Simulation summary

compound; theory; remark; result
R-3m LiPb(10-11) on I4/m Nb4N5(001); r²SCAN+rVV10; -; "separation work 1.52 J/m²; shortest nearest-neighbor distance across the interface 2.00 Å; contact potential difference Φ(LiPb) − Φ(Nb₄N₅) -0.37 eV"
Pm-3m LaAlO3(110) on F-43m SiC(110); r²SCAN+rVV10; -; "separation work 3.16 J/m²; shortest nearest-neighbor distance across the interface 1.68 Å; interface dipole potential step ΔV -1.99 eV"
Ag (111)/MgWO₄ (1̄11); r²SCAN+rVV10; this method failed a lab check: a work of adhesion's change between two substrates; "ideal work of separation (W_sep) 0.55 J/m²; interfacial work of adhesion (bounded above by 2γ of the metal) 0.55 J/m²; contact angle (CA) 124 °"
Zr(0001) on ZrO2-ended BaZrO3(001) (cubic perovskite structure); r²SCAN+rVV10; this method failed a lab check: a work of adhesion's change between two substrates; "ideal work of separation (W_sep) 1.94 J/m²; interfacial work of adhesion (bounded above by 2γ of the metal) 1.94 J/m²; contact angle (CA) 90 °"